Computed values

hexagonal La2O3 in P-3m1, #164, Zr_La-Si_La, charge +1, spin 1/2, about Cs symmetry, nucleus: La with 7 O at 2.37 to 2.72 Å, 5.76 Å from the atom with the most spin, mean of 2 alike / DD-PBE0 on HSE06 geometries (remark: hardly checked against measurements for such a metal; this charge is never the stable one; the isotropic part lacks core polarization) / isotropic HFCC for lanthanum-139 7.67 MHz / lanthanum-139 axial hyperfine parameter b (with A∥ = a + 2b) 0.29 MHz